{"formula": "Ca2InVO6", "sg": "P21/c", "xc": "r2SCAN", "density of states effective mass for electrons [m0]": 3.1, "conduction-band effective DOS at 300 K [cm⁻³]": 1.4e+20, "energy distance from the lowest conduction band to the next [eV]": 0.04, "hole effective mass [m0]": 4.7, "mh* (DOS) [m0]": 13, "effective density of states for holes at T = 300 K [cm⁻³]": 1.2e+21}
{"formula": "Ca1 Ga5 Pd2", "sg": "Immm", "xc": "r2SCAN", "modulus of elasticity in shear [GPa]": 32.9, "E [GPa]": 87.7, "Poisson ratio": 0.33, "crystallographic density Dx [g/cm3]": 6.93, "bulk modulus under hydrostatic loading [GPa]": 85.4, "universal elastic anisotropy (AU)": 0.26}